Simulation summary

lithium orthovanadate (space group P2/c, No. 13) by GGA-PBEsol → formation energy per atom -2.37 eV/atom
Fe2Sn (space group P-3m1, No. 164) by r²SCAN (remark: doubtful) → formation energy per atom 0.22 eV/atom